DFT results

optB88-vdW run on La2IrIn8 (P4/mmm), +1.2% biaxial strain in the (001) plane finished: density of states N(E) averaged over approximately E_F ± 0.4 eV = 0.457 states/eV per atom, strain-induced change in total energy = 2.744 meV per atom, average in-plane stress (σ_xx + σ_yy)/2 (tensile > 0) = 1.271 GPa